LuBiO<sub>4</sub> in C2/c, no. 15, substitutional N on the O site (3-fold site), sublattice concentration 1/16 by DFT (r2SCAN) -> net magnetic moment of the simulation cell (spin only) 1 μB, maximum local spin moment 0.757 μB
Zn<sub>3</sub>MoN<sub>4</sub> in Pmn2<sub>1</sub>, no. 31, substitutional Ga on the Zn site (site 2 of 2), sublattice concentration 1/12 by DFT (r2SCAN) -> net magnetic moment of the simulation cell (spin only) 1 μB, maximum local spin moment 0.163 μB
ramsdellite titanium dioxide in Pnma, no. 62, substitutional Au on the Ti site, sublattice concentration 1/8 by PBEsol+U -> net magnetic moment of the simulation cell (spin only) 1 μB, maximum local spin moment 0.344 μB
calcium pyrotantalate in Fd-3m, no. 227, substitutional Na on the Ca site, sublattice concentration 1/8 by DFT (PBEsol) -> net magnetic moment of the simulation cell (spin only) 1 μB, maximum local spin moment 0.334 μB